DFT results

Experiment gives W (Im-3m) a work function of 4.3 eV (single crystal, cold field-emission tip). According to PBEsol, the (701) surface plane of W (wolfram) [Im-3m, No. 229] (unreconstructed (100) vicinal) (remark: not checked against measurements) has a work function of 4.19 eV.